Computed values

Q: What does r2SCAN give for ZrFeRu2C (space group P4/mmm)?
A: The number of 2p electrons per carbon atom in filled states is 3.3 and the occupied C 2p band centre relative to EF is -5.70 eV.

Q: What does r2SCAN give for MnCu7Zn4 (space group P-1)?
A: The number of 3d electrons per manganese atom in filled states is 5.6, the occupied Mn 3d band centre relative to EF is -3.28 eV, the number of 3d electrons per copper atom in filled states is 9.8, the occupied Cu 3d band centre relative to EF is -3.32 eV, the number of 3d electrons per zinc atom in filled states is 10 and the occupied Zn 3d band centre relative to EF is -7.79 eV.

Task: estimate the r2SCAN result for AgGaO(SO4) (space group C2/c).
Answer: number of 3p electrons per sulfur atom in filled states 1.2, occupied S 3p band center relative to the valence band maximum -7.86 eV, number of 2p electrons per oxygen atom in filled states 4.9 and occupied O 2p band center relative to the valence band maximum -4.26 eV

Q: What does r2SCAN+rVV10 give for La6Si2AsTe3 (space group C2/m)?
A: The number of 5d electrons per lanthanum atom in filled states is 2.0, the number of 4f electrons per lanthanum atom in filled states is 0.2, the occupied La 4f band centre relative to EF is -1.83 eV, the number of 3p electrons per silicon atom in filled states is 3.1, the occupied Si 3p band centre relative to EF is -1.19 eV and the number of 4s electrons per arsenic atom in filled states is 1.5.